Ga2PSb (P-4m2) by SevenNet-l3i5 (machine-learned potential) -> bulk modulus 58 GPa
La3Ga2Al2Cl (No. 8), -0.8% strain applied along the [010] axis by GGA-PBEsol -> density of states within about 0.4 eV of the Fermi level 0.437 states/eV per atom, energy relative to the unstrained cell 0.579 meV/atom, uniaxial stress, positive in tension -0.899 GPa